* Si3C2Ge (C2, No. 5), (100) surface plane, 10.2 Å thick film: DFT (PBE) electron affinity 4.60 eV